When B2 RuTi [Pm-3m] ([111] axis strained by +1.5%, remaining dimensions unchanged) is calculated with SCAN, the density of states N(E) averaged over approximately E_F ± 0.2 eV is 0.209 states/eV per atom, the mean Fermi velocity ⟨v_F⟩ is 7.519 10⁵ m/s, the strain energy per atom is 3.574 meV per atom and the uniaxial stress (+ tensile, − compressive) is 5.243 GPa.
When BiIn [P-6m2] (-2% uniaxial strain parallel to [0001]) is calculated with r2SCAN meta-GGA (remark: doubtful: the k-mesh, or the interpolation on it, may be too coarse), the density of states N(E) averaged over approximately E_F ± 0.2 eV is 0.524 states/eV per atom, the strain energy per atom is 1.882 meV per atom and the uniaxial stress (+ tensile, − compressive) is -0.675 GPa.
We ran r2SCAN+D3(BJ)-ATM+SOC on Sr2IrAl2 [C2/m] and found that its density of states N(E) averaged over approximately E_F ± 0.2 eV is 0.600 states/eV per atom.
When AgAl3Pr [I4mm] (under biaxial strain of +0.75% in the (100) plane) is calculated with HSE06 hybrid DFT, the density of states N(E) averaged over approximately E_F ± 0.2 eV is 0.222 states/eV per atom, the spin polarization ratio near the Fermi energy is -3.39 %, the largest single-site spin moment (m_max) is 2.036 μ_B, the strain energy per atom is 0.045 meV per atom and the mean in-plane stress σ_∥ (positive = tensile) is 1.060 GPa.
When CoNi4Sr [P-6m2] is calculated with GGA-PBEsol, the density of states N(E) averaged over approximately E_F ± 0.2 eV is 1.407 states/eV per atom, the spin polarization ratio near the Fermi energy is -69.17 % and the largest single-site spin moment (m_max) is 1.661 μ_B.
We ran DFT-LDA on PtRu4 [Immm] and found that its density of states N(E) averaged over approximately E_F ± 0.2 eV is 0.864 states/eV per atom.
We ran HSE06 hybrid DFT on C2Ta3 [Cmcm] and found that its density of states N(E) averaged over approximately E_F ± 0.2 eV is 0.318 states/eV per atom.
When CoHf4Ir2 [R-3m] is calculated with DFT-LDA, the density of states N(E) averaged over approximately E_F ± 0.2 eV is 0.798 states/eV per atom, the spin polarization ratio near the Fermi energy is 4.81 % and the largest single-site spin moment (m_max) is 0.262 μ_B.
We ran rev-vdW-DF2 on BiGaSn [I4mm] (under biaxial strain of +0.5% in the (100) plane) and found that its density of states N(E) averaged over approximately E_F ± 0.2 eV is 0.519 states/eV per atom and its mean Fermi velocity ⟨v_F⟩ is 10.57 10⁵ m/s.
When NiW3 [Pm-3n] (lattice fixed to that of Cr3Ni) is calculated with GGA-PBEsol, the density of states N(E) averaged over approximately E_F ± 0.2 eV is 0.645 states/eV per atom and the largest single-site spin moment (m_max) is 0.000 μ_B.
We ran r2SCAN meta-GGA on Ni2Sn2Sr [I4/mmm] and found that its density of states N(E) averaged over approximately E_F ± 0.2 eV is 0.612 states/eV per atom.
When Mg2Y3 [P4/mmm] (at 3 GPa) is calculated with GGA-PBEsol, the density of states N(E) averaged over approximately E_F ± 0.2 eV is 1.216 states/eV per atom.
We ran GGA-PBEsol on Ge2RuTl3Y3 [P-62m] and found that its density of states N(E) averaged over approximately E_F ± 0.2 eV is 0.383 states/eV per atom, its Hill shear modulus is 45.24 GPa, its E_Hill is 115.5 GPa, its elastic modulus C11 is 139.2 GPa, its elastic modulus C12 is 55.42 GPa and its elastic modulus C13 is 64.36 GPa.
We ran WC on A15 Nb3Ge [Pm-3n] and found that its density of states N(E) averaged over approximately E_F ± 0.2 eV is 1.423 states/eV per atom.
When MgZn2 [C2/c] (under biaxial strain of +1.5% in the (001) plane) is calculated with WC, the density of states N(E) averaged over approximately E_F ± 0.2 eV is 0.253 states/eV per atom.
We ran WC on Ti2MnRu3 [P4/mmm] and found that its density of states N(E) averaged over approximately E_F ± 0.2 eV is 0.758 states/eV per atom, its spin polarization ratio near the Fermi energy is 67.23 % and its largest single-site spin moment (m_max) is 2.945 μ_B.